Computed values

[rVV10] rhombohedral Ag2IrI6 [R-3, no. 148]: bulk modulus = 25 GPa
[MACE-MPA-0 (machine-learned potential)] monoclinic Pd6Au5In [P2/m, no. 10]: bulk modulus = 137 GPa
[DFT-HSE06] LuNi2TaO6 [R3]: bulk modulus = 177 GPa
[DFT-PBEsol] tetragonal TiTa4Re5 [P4/mmm, no. 123]: bulk modulus = 288 GPa
[SevenNet-l3i5 (machine-learned potential)] tetragonal MgB2S4 [I4/m, no. 87]: bulk modulus = 30 GPa
[PET-OMat-S (machine-learned potential)] Co2NiSi2 [R3m]: bulk modulus = 195 GPa
[MACE-MPA-0 (machine-learned potential)] orthorhombic CdZr3O [Cmcm, no. 63]: bulk modulus = 125 GPa
[DFT-HSE06] trigonal WMo5N3 [P3m1, no. 156]: bulk modulus = 357 GPa